With rev-vdW-DF2//r²SCAN+rVV10, we obtain for the etch step *RuF4 + *F → RuF5(g) (the Ru is an adatom, and takes F from the terrace) on Ru(0001) with 4.0×10¹⁴ F/cm² on its terrace (1.01 nm² slab cell) (remark: not checked against measurements; the open-shell product is less sure) an overall barrier including desorption (largest rise from any state to a later one) of 4.52 eV.

With RPBE//rev-vdW-DF2, we obtain for TaNF4* dissociation into TaF4* and N* on the N-terminated ε-TaN(10-11) surface (remark: this method puts whole depositions too far uphill) a reaction energy for separately adsorbed reactants and products of 0.50 eV.

Calculations on a surface Ga atom (bonded to 3 N, and to N of the adsorbate; 0.1 Å below the adsorbate-free surface's top heavy atom) beside intact adsorbed aniline on bare GaN(10-10) (coverage 1.01 per nm²) with PBEsol ΔSCF on r²SCAN+rVV10 geometries (remark: its lab check passed, but had no case like this; its calibration, in a metal, may not carry over) yield an E_B(Ga 2p3/2) (adsorbate-free surface E_vac = 0, calibrated to one experimental line) of 1121.79 eV.

Calculations on the N dopant at the O site of amorphous In-Zn-O with cation ratio In:Zn = 5:1 (on O site, pre-defect bond distances to Zn/In/In = 1.93/2.10/2.14 Å, E_C − E_F = 0, w.r.t. ½N2 and ½O2) with HSE06 (relaxed in HSE06) (remark: a learned potential made the glass; not checked against measurements, and a related check on crystals missed; one site in one model) yield an E^f (q = +1) of 4.27 eV, an E^f (q = 0) of 4.53 eV and an E^f (q = -1) of 4.53 eV.

With HSE06-D3(BJ)//r²SCAN+rVV10, we obtain for the reaction O-[C6H15Si]* + HfCp(NMe2)3 → O-Hf(C5H5)(NMe2)2* + [C6H15Si]NMe2 (HfCp(NMe2)3 = (cyclopentadienyl)tris(dimethylamido)hafnium) at a full inhibitor layer of butyl(dimethylamino)dimethylsilane (bound by SiMe2(nBu)(NMe2) + H* → SiC6H15* + C2H7N; 2.1 per nm²), less one molecule per cell, on amorphous SiO2 film surface with an areal OH density of 4.1/nm² (in-plane cell area 1.45 nm²) (remark: not checked against measurements; from a constrained structure, not a true saddle; one patch of a glass that a learned potential made; the slab has a lower form) an apparent barrier (transition state vs. separated reactants) of 0.91 eV and an E_TS − E_IS, with the adsorbed state as initial state (IS) of 2.01 eV.

With r²SCAN-D4/SMD//B3LYP-D4, we obtain for the aqueous cleavage of the Ge-Si bond of Ge(GeH3)2(OH)-SiH3 (a cluster model of SiGe) by HF (3 further explicit waters, etchant at 1 mol/L, direct path with no adduct) (remark: this method missed its lab check) a Gibbs free energy of association of the separated reactants into the reactant complex at 25 °C of 15.1 kJ mol⁻¹, a free energy of activation for Ge–F bond formation with Ge–Si bond cleavage and 2 hydrogen transfers at 25 °C, measured from the isolated reactants of 146.6 kJ mol⁻¹ and a relative free energy of the product complex (PC) at 25 °C, with the sum of the isolated reactants set to zero of -3.6 kJ mol⁻¹.

Calculations on an O atom (bonded to 2 In, 1 Ga and 1 Zn; 2.57 Å from the defect) at interstitial H (charge -1; as H on metal; nearest metals Zn at 1.7 Å, In at 1.8 Å, Zn at 2.9 Å, In at 3.2 Å and Ga at 3.3 Å) in low-density a-InGaZnO4 model with ρ = 4.75 g·cm⁻³ with HSE06 on r²SCAN geometries (remark: such values missed their lab check; a learned potential made the glass; usually not the lowest form at this charge; the sign means little, as η is near 1) yield a nuclear quadrupole coupling constant C_Q of ¹⁷O of 4.04 MHz.

Calculations on the reaction Hf(acnac)* + F* + Hacnac(g) → Hf(acnac)2* + HF(g) (acnac = 4-iminopent-2-en-2-olate) at a top Hf atom (originally bonded to already come out onto the surface, 6.3 Å from its site, and has 6 F) on fluorinated m-HfO2(-111) with 18.3 F/nm² (for a reconstructed variant of the surface, lateral cell area 1.31 nm²) with ωB97M-V//r²SCAN+rVV10 (remark: not checked against measurements; the surface has many rebuilt forms, and lower ones may exist; the surface is metastable, as it has a lower form) yield a reaction energy for uptake of the ligand of -0.87 eV.